DFT results

Crystal & Symmetry & Method & G0W0-BSE energy of the first direct exciton [eV] \\
\hline
tetragonal BiOBr & P4/nmm & G0W0 with the Wannier-Mott model (from r²SCAN) & 3.83 \\